Computed values

DFT-r2SCAN predicts that Ni4GeSi3 [Pm] (spin-orbit: if heavy) has a r2SCAN electron-phonon resistivity at 300 K in the lowest-resistivity direction, including any SOC correction of 9.35 micro-ohm cm, a resistivity anisotropy ρ_max/ρ_min (r2SCAN, with any spin-orbit correction) of 1.10, a phonon-limited resistivity at 77 K from the Ziman formula (r2SCAN, including any spin-orbit correction) of 1.18 micro-ohm cm, a phonon-limited TCR at 300 K (r2SCAN, including any SOC correction) of 0.384 % per K, a τ_Drude (300 K, r2SCAN, SOC-corrected where applicable) of 17.6 fs and a r2SCAN plasma energy including any spin-orbit correction of 5.34 eV.
DFT-r2SCAN gives NiCuAl3 [Cmcm] (spin-orbit: if heavy) a r2SCAN electron-phonon resistivity at 300 K in the lowest-resistivity direction, including any SOC correction of 6.29 micro-ohm cm, a resistivity anisotropy ρ_max/ρ_min (r2SCAN, with any spin-orbit correction) of 1.27, a ρ_ph(77 K) from Ziman's resistivity formula of 0.69 micro-ohm cm, a phonon-limited TCR at 300 K (r2SCAN, including any SOC correction) of 0.399 % per K, a τ_Drude (300 K, r2SCAN, SOC-corrected where applicable) of 23.9 fs and a r2SCAN plasma energy including any spin-orbit correction of 5.43 eV.
DFT-r2SCAN gives YC7 [C2/m] (spin-orbit: if heavy) a r2SCAN electron-phonon resistivity at 300 K in the lowest-resistivity direction, including any SOC correction of 12.46 micro-ohm cm, a resistivity anisotropy ρ_max/ρ_min (r2SCAN, with any spin-orbit correction) of 4.83, a phonon-limited resistivity at 77 K from the Ziman formula (r2SCAN, including any spin-orbit correction) of 2.84 micro-ohm cm, a phonon-limited TCR at 300 K (r2SCAN, including any SOC correction) of 0.428 % per K, a τ_Drude (300 K, r2SCAN, SOC-corrected where applicable) of 13.1 fs and a r2SCAN plasma frequency of 4.40 eV.
DFT-r2SCAN predicts that Y3NiRh2 [Pnma] has a r2SCAN electron-phonon resistivity at 300 K in the lowest-resistivity direction, including any SOC correction of 38.54 micro-ohm cm.